First-principles data

At the DFT-HSE06 level, silicon at a substitutional site paired with a hydrogen interstitial defect in C (Fd-3m) (net magnetization 1 μB (q = 0), 0 μB (q = -1), metastable geometry for q = -1) (remark: the pair isn't bound at some charges; such values missed their lab check) shows a relaxation energy (charge 0, from the geometry of charge -1) of 0.15 eV, a Huang Rhys factor (charge 0, from the geometry of charge -1) of 1.5, an effective phonon energy (charge 0, along the 0/-1 configuration coordinate) of 101 meV, a relaxation energy (charge -1, from the geometry of charge 0) of 0.16 eV, a Huang Rhys factor (charge -1, from the geometry of charge 0) of 1.6 and an effective phonon energy (charge -1, along the 0/-1 configuration coordinate) of 101 meV. At the HISS level, silicon-site silver in zinc-blende GeSi (ordered alloy, total magnetic moment 2 μB for q = +1 and 1 μB for q = 0) (remark: the spin is unsure; such values missed their lab check) shows a relaxation energy (charge +1, from the geometry of charge 0) of 0.07 eV, a Huang Rhys factor (charge +1, from the geometry of charge 0) of 4.9, an effective phonon energy (charge +1, along the +1/0 configuration coordinate) of 15 meV, a relaxation energy (charge 0, from the geometry of charge +1) of 0.07 eV, a Huang Rhys factor (charge 0, from the geometry of charge +1) of 4.9 and an effective phonon energy (charge 0, along the +1/0 configuration coordinate) of 14 meV. According to DD-r²SCAN, silicon-site arsenic paired with silicon-site vanadium in 4H-CSi (P6₃mc) (hk configuration on Si sites, total magnetic moment 0 μ_B for q = +2 and 1 μ_B for q = +1) (remark: the pair isn't bound at some charges; such values missed their lab check) has a relaxation energy (charge +2, from the geometry of charge +1) of 0.34 eV, a Huang Rhys factor (charge +2, from the geometry of charge +1) of 4.3, an effective phonon energy (charge +2, along the +2/+1 configuration coordinate) of 72 meV, a relaxation energy (charge +1, from the geometry of charge +2) of 0.35 eV, a Huang Rhys factor (charge +1, from the geometry of charge +2) of 4.4 and an effective phonon energy (charge +1, along the +2/+1 configuration coordinate) of 71 meV. At the HISS level, Al on Ga's site next to Li on Zn's site in InGaZnO4 (P2/m) (with its cations ordered, net spin 1 μB at charge 0 and 0 μB at charge -1) (remark: the pair isn't bound at some charges; from an extrapolated curve; such values missed their lab check) shows a relaxation energy (charge 0, from the geometry of charge -1) of 1.26 eV and a Huang Rhys factor (charge 0, from the geometry of charge -1) of 33. According to DFT-HSE06, Sr on Ga's site in Ga7AlAs8 (F-43m) (an ordered alloy, on the 24g site with 4 As neighbours at a mean 2.46 Å) (remark: may be too deep; unreliable, as a larger cell changes the relaxation energy greatly; not checked against measurements) has a relaxation energy (electron capture at charge 0) of 0.28 eV and a mean phonon energy (electron capture at charge 0) of 16 meV. At the HISS level, tin-site osmium in tetragonal rutile O₂Sn (overall spin moment 1 μB when the defect charge is +3, 0 μB when it is +2) (remark: such values missed their lab check) shows a relaxation energy (charge +3, from the geometry of charge +2) of 0.82 eV, a Huang Rhys factor (charge +3, from the geometry of charge +2) of 21, an effective phonon energy (charge +3, along the +3/+2 configuration coordinate) of 31 meV, a relaxation energy (charge +2, from the geometry of charge +3) of 0.87 eV, a Huang Rhys factor (charge +2, from the geometry of charge +3) of 22 and an effective phonon energy (charge +2, along the +3/+2 configuration coordinate) of 32 meV. According to DFT-r2SCAN, hafnium-site magnesium paired with a hydrogen interstitial defect in baddeleyite-type HfO₂ (overall spin moment 1 μB when the defect charge is 0, 0 μB when it is -1) (remark: one charge is never the lowest (negative U); from an extrapolated curve; such values missed their lab check) has a relaxation energy (charge 0, from the geometry of charge -1) of 0.96 eV and a Huang Rhys factor (charge 0, from the geometry of charge -1) of 34. According to DD-r²SCAN, gallium-site aluminum paired with a gallium vacancy in hexagonal GaN (overall spin moment 2 μB when the defect charge is -1, 1 μB when it is -2) (remark: such values missed their lab check) has a relaxation energy (charge -1, from the geometry of charge -2) of 0.58 eV, a Huang Rhys factor (charge -1, from the geometry of charge -2) of 13, an effective phonon energy (charge -1, along the -1/-2 configuration coordinate) of 38 meV, a relaxation energy (charge -2, from the geometry of charge -1) of 0.65 eV, a Huang Rhys factor (charge -2, from the geometry of charge -1) of 14 and an effective phonon energy (charge -2, along the -1/-2 configuration coordinate) of 41 meV. At the DD-r²SCAN level, aluminum-site carbon in 2H-AlN (overall spin moment 1 μB when the defect charge is 0, 0 μB when it is -1) (remark: such values missed their lab check) shows a relaxation energy (charge 0, from the geometry of charge -1) of 1.81 eV, a Huang Rhys factor (charge 0, from the geometry of charge -1) of 37, an effective phonon energy (charge 0, along the 0/-1 configuration coordinate) of 46 meV, a relaxation energy (charge -1, from the geometry of charge 0) of 1.74 eV, a Huang Rhys factor (charge -1, from the geometry of charge 0) of 21 and an effective phonon energy (charge -1, along the 0/-1 configuration coordinate) of 80 meV. At the DD-r²SCAN level, oxygen-site carbon paired with an oxygen vacancy in corundum (Al₂O₃) (net magnetization 1 μB (q = -1), 0 μB (q = -2), metastable geometry for q = -2) (remark: such values missed their lab check) shows a relaxation energy (charge -1, from the geometry of charge -2) of 1.32 eV, a Huang Rhys factor (charge -1, from the geometry of charge -2) of 24, an effective phonon energy (charge -1, along the -1/-2 configuration coordinate) of 47 meV, a relaxation energy (charge -2, from the geometry of charge -1) of 1.50 eV, a Huang Rhys factor (charge -2, from the geometry of charge -1) of 28 and an effective phonon energy (charge -2, along the -1/-2 configuration coordinate) of 46 meV. According to HISS, Si on B's site in BN (F-43m) (net spin 0 μB at charge +1 and 1 μB at charge 0) (remark: one charge is never the lowest (negative U); such values missed their lab check) has a relaxation energy (charge +1, from the geometry of charge 0) of 0.96 eV, a Huang Rhys factor (charge +1, from the geometry of charge 0) of 10, an effective phonon energy (charge +1, along the +1/0 configuration coordinate) of 85 meV, an effective phonon energy (charge 0, along the +1/0 configuration coordinate) of 54 meV and an emission width at 0 K (hole capture at charge 0) of 0.84 eV. At the DFT-r2SCAN level, silicon-site zirconium paired with an oxygen self-interstitial in quartz (O₂Si) (P3₂21) (overall spin moment 0 μB when the defect charge is 0, 1 μB when it is -1) (remark: a lower electronic state was found; from an extrapolated curve; such values missed their lab check) shows a relaxation energy (charge -1, from the geometry of charge 0) of 4.52 eV and a Huang Rhys factor (charge -1, from the geometry of charge 0) of 92.